DFT results

Q: What does r²SCAN give for Rh substituting for Nb in AlB2-type NbB2 (P6/mmm) (1 in 8) (remark: doubtful)?
A: The substitutional energy is 2.68 eV.

Task: estimate the HSE result for Ru_{Fe} in cubic Zn₄FeZr (F4̄3m, cubic) (1 in 4) (remark: doubtful: it includes the strain energy of another functional's geometry).
Answer: substitutional energy -3.29 eV

Q: What does SevenNet-0 (machine-learned potential) give for Ni_{Cd} in cinnabar-phase cadmium telluride (1 in 12) (remark: doubtful)?
A: The substitutional energy is 1.08 eV.

Task: estimate the HSE result for I_{Br} in B1 silver bromide (1 in 16).
Answer: substitutional energy 0.27 eV